Calculated properties

With r²SCAN, we obtain for the Pt 4f XPS peak of FeSi-type PtAl (reference: platinum, in space group 225) a core-level binding energy referenced to the Fermi level of 72.21 eV, a shift in binding energy of 1.14 eV, an initial-state contribution to the binding energy shift of 0.29 eV and a relaxation contribution to the binding energy shift of 0.85 eV.